formula	symmetry	system	method	remark	result
Mg2PN3	Cmce	-	DFT (r2SCAN)	doubtful	reciprocal of the direction-averaged inverse hole effective mass 0.920 m₀
URhIn	P-62m	+0.5% biaxial strain in the (0001) plane	hybrid DFT (HSE06)	-	calculated VBM–CBM gap 0.0 eV
KYFeCl6	P312	-	hybrid DFT (HSE06)	-	maximum atom-resolved spin moment 3.665 Bohr magnetons
Y-Pd-In compound Y2Pd6In	P-3m1	-	DFT (r2SCAN)	without LO-TO splitting	highest-frequency Γ mode without LO–TO splitting 259 cm-1